Computed values

AlB2-type TiB2
functional: M11-L
density of states within about 0.4 eV of the Fermi level: 0.149 states/eV per atom

HfZrIn (P63/mmc)
functional: BEEF-vdW
density of states within about 0.4 eV of the Fermi level: 1.025 states/eV per atom
highest zone-centre vibration of the computed cell: 168.0 cm⁻¹
energy of mixing from Zr2In and Hf2In in the P63/mmc structure: 4.103 meV/atom

monoclinic RhInO4 (P2_1/c)
functional: PBEsol+SOC
density of states within about 0.4 eV of the Fermi level: 0.646 states/eV per atom

monoclinic FeCoGa2 (C2/m)
functional: r2SCAN+rVV10
remark: doubtful: it relaxed to a cell whose proportions differ from the given one's by over 8%
density of states within about 0.4 eV of the Fermi level: 0.357 states/eV per atom
spin polarisation near the Fermi level: -9.38 %
largest spin moment on one atom: 2.138 μB

orthorhombic In6Sb2SeS3 (Amm2)
functional: DFT-r2SCAN
density of states within about 0.4 eV of the Fermi level: 0.294 states/eV per atom
highest zone-centre vibration of the computed cell: 237.0 cm⁻¹

triclinic Ta4Zr (P-1)
functional: AM05
density of states within about 0.4 eV of the Fermi level: 1.378 states/eV per atom

orthorhombic La6SnPbO4 (Cmmm)
functional: revTPSS
density of states within about 0.4 eV of the Fermi level: 0.440 states/eV per atom

tetragonal Zr8Co2NiPt (P422)
functional: AM05
density of states within about 0.4 eV of the Fermi level: 1.203 states/eV per atom

monoclinic Y3Zr3Sb5As (Cm)
functional: DFT-PBEsol
density of states within about 0.4 eV of the Fermi level: 0.478 states/eV per atom
shear modulus (Hill average): 41.71 GPa
Young's modulus (Hill average): 107.4 GPa
highest zone-centre vibration of the computed cell: 215.8 cm⁻¹
energy of mixing from YZrSb2 and YZrAs2 in the R-3m structure: 7.593 meV/atom
Poisson's ratio (Hill average): 0.288

orthorhombic Ni2In3Sn (Fmm2)
functional: DFT-r2SCAN
density of states within about 0.4 eV of the Fermi level: 0.470 states/eV per atom
highest zone-centre vibration of the computed cell: 196.2 cm⁻¹

trigonal GeSn2 (P3m1), under uniaxial strain of +4.5% in the [0001] direction
functional: DFT-HSE06
density of states within about 0.4 eV of the Fermi level: 0.102 states/eV per atom
energy relative to the unstrained cell: 17.31 meV/atom
uniaxial stress, positive in tension: 3.948 GPa

trigonal SbO (P-3m1)
functional: r2SCAN+D3(BJ)
density of states within about 0.4 eV of the Fermi level: 0.159 states/eV per atom

Ta3Se (Pm-3n)
functional: DFT-PBEsol
density of states within about 0.4 eV of the Fermi level: 0.513 states/eV per atom

monoclinic B5N3P2 (Cm)
functional: DFT-PBEsol
density of states within about 0.4 eV of the Fermi level: 0.147 states/eV per atom

hexagonal V3C2Si (P6_3/mmc)
functional: vdW-DF2
density of states within about 0.4 eV of the Fermi level: 0.799 states/eV per atom

monoclinic Ca2ScWO6 (C2/m)
functional: BEEF-vdW
density of states within about 0.4 eV of the Fermi level: 0.412 states/eV per atom